First-principles data

When a Zn atom (with a share of the trapped electrons; neighbours O at 1.97, 2.06 and 2.09 Å; nearest metal In at 2.58 Å; 2.43 Å from the defect) at interstitial H (charge -1; as a hydroxyl; nearest metals Zn at 2.4 Å, Zn at 2.5 Å, Zn at 2.7 Å, In at 3.2 Å and Ga at 3.3 Å) in a-InGaZnO4 (low density, 5.53 g/cc) is calculated with r2SCAN (remark: such values missed their lab check; a learned potential made the glass; it may ionize in a larger cell; metals trap two of the electrons, and in HSE06 such forms are almost never as stable as charge +1; includes a lasting rearrangement of the glass), the quadrupole coupling C_Q of ⁶⁷Zn is 19.4 MHz and the field-gradient asymmetry η is 0.52.